| Crystal | Space group | Method | Result |
|---|---|---|---|
| potassium lanthanum protactinium telluride K2LaPaTe4 | P2/m | r2SCAN+rVV10 | worst-axis ρ_0λ 760 ×10⁻¹⁶ Ω m² |
| C10H8Br2Cl2CuN2 | P21/c | r2SCAN+rVV10 | density of states effective mass for electrons 3.6 mₑ; CB effective density of states at 300 K 1.7e+20 cm⁻³; ΔE to next CB (same spin) 0.00 eV; energy of the opposite-spin conduction band minimum above the CBM 1.38 eV; m_h* 35 mₑ; valence band DOS mass 13 mₑ |